Simulation summary

According to MS2, BaPd4B (Pnma) has a mean atomic volume of 17 Å³ per atom.
According to r2SCAN, CaPd5Te (P4/mmm) has a mass density of 9.15 g/cm³, a formation energy ΔEcp relative to the most competing phases of 70 meV per atom, a cohesive energy per atom of 4.03 eV per atom and a D(EF) of 0.34 per eV per atom.
At the r2SCAN+rVV10 level, Ga3LiAs2Se2 (P-4m2, No. 115) shows a mean atomic volume of 23 Å³ per atom.
At the HSE06 level, CdCu2GeTe2S2 (Fmm2, No. 42) shows a calculated band gap Eg of 0.8 eV.
According to r2SCAN+rVV10, Ga2Sr3N4 (Pnna, No. 52) has a magnetic moment per atom of 0.0 μB/atom.
According to r2SCAN, the (1 0 0) surface of Zn9Pt2Ba (I41/amd, No. 141) has a surface energy of 1.1 J/m^2.
According to r2SCAN, the (2 0 -1) surface of Hf15CrO32 (Cm, No. 8) has a surface energy of 1.3 J/m^2.
According to r2SCAN+rVV10, NbIn20Bi11Se48 (P1, No. 1) has a calculated band gap Eg of 0.9 eV.
According to band alignment in G0W0 (on r2SCAN's bands), the (31-1) surface of BiO2 (C2/c) (against: water) (remark: a learned potential puts a cut that couldn't be used 0.19 J/m² lower) has an E_vac − E_VBM at the G0W0 level of 8.08 eV, a depth of the G0W0 quasiparticle conduction band edge below the vacuum level of 5.57 eV, a G₀W₀ band-edge margin for HER at pH 7 of -1.54 eV, a G0W0 driving force for oxygen evolution at pH 7 of 2.83 eV and a G0W0 limiting driving force for water splitting at pH 7 of -1.54 eV.
At the r2SCAN+rVV10 level, Tl2CN2 (P-1, No. 2) shows a mass density of 7.60 g/cm³, a formation energy ΔEcp relative to the most competing phases of 83 meV per atom and a cohesive energy per atom of 4.34 eV per atom.
At the Boltzmann equation in r2SCAN+rVV10 level, Cu2CdSiSe4 (Pmn21) (temperature: 300) shows an average lattice thermal conductivity at room temperature from the Boltzmann transport equation with r2SCAN of 2.78 W/m·K, a lattice contribution to the thermal conductivity along the least conducting axis at room temperature, calculated by solving the BTE with the r²SCAN functional of 2.16 W/m·K, a lattice thermal conductivity anisotropy ratio κ_max/κ_min at room temperature (BTE, r2SCAN) of 1.47, a mean fractional phonon linewidth at room temperature from r²SCAN Boltzmann transport calculations of 3.16 % and a fraction of the phonon thermal conductivity carried by interband tunneling at room temperature (r2SCAN BTE) of 4.30 %.
At the DD-r2SCANH with spin-orbit coupling level, In2Zn2O5 (R3m, No. 160) shows an offset of the lowest direct gap above the band gap computed with DD-r²SCANH of 0.00 eV.
According to the study of a defect (r2SCAN, against HSE06's band edges), Sn_Te in alpha-TeO2 (P41212, No. 92) has a defect formation enthalpy at mid-gap EF under the growth conditions most favourable to the defect of 2.27 eV.
At the r2SCAN level, Ga3Lu2La3O12 garnet shows a mean atomic volume of 14 Å³ per atom.
According to the study of adsorption in HSE06 (starting from r2SCAN's structures), the (102) surface of Ga2SiS (I-42d) (slab: large) has an Ead of H using HSE06 of -0.20 eV.
At the r2SCAN level, Nb2NiMg2O8 (C2/c, No. 15) shows a mass density of 4.95 g/cm³, a formation energy ΔEcp relative to the most competing phases of 29 meV per atom and a cohesive energy per atom of 6.05 eV per atom.